Computed values

| compound | system | method | remark | result |
|---|---|---|---|---|
| β-Ga₂O₃ | Arᵢ defect | r²SCAN with HSE06 band edges | the carriers may be the host's own; a lower state may be missing; the guest may have taken a host atom's site; the host's gap may be too narrow; the carriers probably lie mostly on the host's atoms | transition level above valence band (+2/0) 2.04 eV; transition level below conduction band (+2/0) 2.15 eV |
| an adatom of Te on free-standing monolayer 2H-MoS2 | - | rev-vdW-DF2 | such values missed their lab check | transition level above valence band (+1/0) -0.19 eV; transition level below conduction band (+1/0) 1.92 eV; transition level relative to the vacuum level (+1/0) -6.35 eV; transition level above valence band (0/-1) 2.08 eV; transition level below conduction band (0/-1) -0.36 eV; transition level relative to the vacuum level (0/-1) -4.08 eV |